trigonal Al3 Pt2 in P-3m1, trigonal, 0.2 at.% Al-rich; r2SCAN + dilute-defect thermodynamics (remark: this method missed its lab check on diffusion in compounds; a lower path may exist); effective diffusion activation energy, Pt vacancy mechanism, c direction, 300 °C, including vacancy formation and migration 3.60 eV; effective activation energy for diffusion along c via the Al antisite-vacancy pair at 300 °C (formation + migration) 3.72 eV; effective activation energy for diffusion along c via the Pt antisite-vacancy pair at 300 °C (formation + migration) 8.13 eV; total effective activation energy along c for diffusion by vacancy pairs (divacancies) at 300 °C, formation plus migration 4.90 eV; effective activation energy of Pt interstitial diffusion along the c axis at 300 °C (formation + migration) 5.88 eV
PtAl2 in Fm-3m, 0.2 at.% excess Pt; RPBE + dilute-defect thermodynamics (remark: the same calculation in r2SCAN missed its lab check on diffusion in compounds; a lower path may exist); Q_eff (E_f + E_m) for diffusion via Pt vacancies at 300 °C 4.77 eV; effective activation energy for diffusion via the Al antisite-vacancy pair at 300 °C (formation + migration) 6.29 eV; effective activation energy for diffusion via the Pt antisite-vacancy pair at 300 °C (formation + migration) 3.87 eV